r2SCAN+rVV10 and r2SCAN gives orthorhombic Pb₃O₄BF [Pbcm, orthorhombic] a strongest infrared line wavenumber of 1219 cm-1, a highest infrared intensity among the vibrational modes of 1686 km/mol, a total IR intensity of 7204 km/mol and an ω_LO,max of 1283 cm-1.

r2SCAN meta-GGA predicts that cubic intermetallic CaIn [Pm-3m, cubic] has a Raman efficiency of the strongest peak of 0 ×10⁻⁹ per cm per sr and a Raman efficiency summed over all modes of 0 ×10⁻⁹ per cm per sr.